molybdenite (molybdenum disulphide) (P63/mmc, No. 194), Te_S
functional: DD-RSH-CAM
sole stable charge state: 0.00 e

CuAu-ordered AlGaAs2, K_i, chemically ordered alloy
functional: r²SCAN with HSE06 band edges
remark: the carriers may be the host's own; a lower state may be missing; a further charge may be stable
sole stable charge state: 1 e

2H-tungsten diselenide (P63/mmc, No. 194), Te_Se
functional: r²SCAN+rVV10 with HSE06 band edges
sole stable charge state: 0.00 e

zinc-blende GaP (F-43m), As on P's site
functional: HSE06
sole stable charge state: 0.00 e

beta-MoSi2 (P6222), Ge on Si's site
functional: r²SCAN with HSE06 band edges
remark: this method missed its lab check
sole stable charge state: 0.00 e

α-GeTe (R3m), Be on Ge's site
functional: r²SCAN+rVV10 with HSE06 band edges
remark: this method missed its lab check
sole stable charge state: 0.00 e

HfSiO4 (I41/amd), interstitial K
functional: DD-RSH-CAM
remark: a lower state may be missing; the carriers may be the host's own; a further charge may be stable; this method missed its lab check
sole stable charge state: 1 e

diamond cubic Si (Fd-3m), Sn on Si's site
functional: DD-RSH-CAM
sole stable charge state: 0.00 e

germanium, C_Ge
functional: DD-RSH-CAM
remark: this method missed its lab check
sole stable charge state: 0.00 e

zinc-blende AlP (F-43m), N on P's site
functional: r²SCAN with HSE06 band edges
sole stable charge state: 0.00 e

gallium nitride, B_Ga
functional: HSE06
sole stable charge state: 0.00 e

In3AlAs4 (indium aluminum arsenide) (P-43m, No. 215), N_As, chemically ordered alloy
functional: r²SCAN+rVV10 with HSE06 band edges
sole stable charge state: 0.00 e

α-molybdenum ditelluride, Se_Te
functional: HSE06
sole stable charge state: 0.00 e

zinc oxide, Mg_Zn
functional: HSE06
sole stable charge state: 0.00 e

rhombohedral bismuth telluride, As_Bi
functional: HSE06
remark: this method missed its lab check
sole stable charge state: 0.00 e

beta-gallium(III) oxide (C2/m, No. 12), Sc_Ga, 4i lattice site, nearest-neighbour shell of 6 O atoms, mean separation 2.00 Å
functional: r²SCAN with HSE06 band edges
sole stable charge state: 0.00 e

aluminum nitride, Sc_Al
functional: HSE06
sole stable charge state: 0.00 e

arsenic selenide (C2/m, No. 12), Sb_As, 4i lattice site, nearest-neighbour shell of 3 Se atoms, mean separation 2.47 Å
functional: DD-RSH-CAM
remark: this method missed its lab check
sole stable charge state: 0.00 e

indium arsenide, Sc_In
functional: DD-RSH-CAM
remark: this method missed its lab check
sole stable charge state: 0.00 e

silicon carbodiimide nitride (Aea2, No. 41), Ge_Si
functional: r²SCAN with HSE06 band edges
remark: a further charge may be stable
sole stable charge state: 0.00 e

α-arsenic tritelluride, In_As, 4i lattice site, nearest-neighbour shell of 6 Te atoms, mean separation 2.87 Å
functional: DD-RSH-CAM
remark: a further charge may be stable; this method missed its lab check
sole stable charge state: 0.00 e

B-Nb2O5 (C2/c), Sb on Nb's site
functional: r²SCAN with HSE06 band edges
remark: a further charge may be stable
sole stable charge state: 0.00 e

gallium arsenide, Ar_i
functional: HSE06
remark: a lower state may be missing; this method missed its lab check
sole stable charge state: 0.00 e

indium phosphide, Y_In
functional: r²SCAN+rVV10 with HSE06 band edges
sole stable charge state: 0.00 e

cuprite (copper(I) oxide), Au_Cu
functional: DD-RSH-CAM
remark: a further charge may be stable
sole stable charge state: 0.00 e

gallium antimonide, Ta_Ga
functional: HSE06
sole stable charge state: 0.00 e

zinc-blende InSb (F-43m), La on In's site
functional: DD-RSH-CAM
remark: this method missed its lab check
sole stable charge state: 0.00 e

zinc blende boron nitride, Ga_B
functional: r²SCAN with HSE06 band edges
sole stable charge state: 0.00 e

aluminum arsenide, Ga_Al
functional: r²SCAN with HSE06 band edges
sole stable charge state: 0.00 e

paratellurite (tellurium dioxide), Li_i
functional: r²SCAN with HSE06 band edges
remark: the carriers may be the host's own; a lower state may be missing; a further charge may be stable
sole stable charge state: 1 e

wurtzite cadmium selenide (P63mc, No. 186), O_Se
functional: r²SCAN+rVV10 with HSE06 band edges
sole stable charge state: 0.00 e

GeSi3 (P-4m2, No. 115), Pd_i, chemically ordered alloy
functional: r²SCAN with HSE06 band edges
remark: a lower state may be missing; a further charge may be stable; this method missed its lab check
sole stable charge state: 0.00 e